Calculated properties

| compound | symmetry | case | theory | minimum Cr–N interatomic distance in charge state -2 [Å] | Δr(Cr) from the lattice site, q = -2 [Å] |
|---|---|---|---|---|---|
| Al7BN8 | Cm | Cr_B center, alloy with ordered site occupancies | HSE | 2.15 | 0.08 |